Simulation summary

Q: What does DFT-r2SCAN give for the nitrogen-decorated oxygen vacancy close to the a-Al2O3/bixbyite-In2O3(001) interface (in bixbyite In2O3, 2.4 Å from interface 1) (remark: one site in one model; a metastable level in HSE06; the same calculation in HSE06 missed its lab check)?
A: The transition level above valence band of bixbyite In2O3 (+3/+2) is 0.84 eV, the transition level above valence band of bixbyite In2O3 (+2/+1) is 0.93 eV and the transition level above valence band of bixbyite In2O3 (+1/0) is 0.42 eV.